* bare Ru(0001) compared with AlN(0001) (0.75 ML NH2 and 0.25 ML NH3 on the top-layer Al sites), initial uptake of bis(ethylcyclopentadienyl)ruthenium after the inhibitor acetic acid (100 Pa; a full layer wherever it stays), precursor at 10 Pa: transition-state theory on r2SCAN+rVV10 (no better than guessing on published processes) (remark: this method missed its lab check on sticking probabilities; first steps on ideal surfaces, not a film's selectivity; this approach missed its lab check on selectivity; uptake on AlN may be too low; uptake on Ru(0001) is rough) log10 of the uptake rate ratio of Ru(0001) to AlN at 150 °C -2.6, log10 of the uptake rate ratio of Ru(0001) to AlN at 250 °C -2.3, log10 of the uptake rate ratio of Ru(0001) to AlN at 350 °C -2.1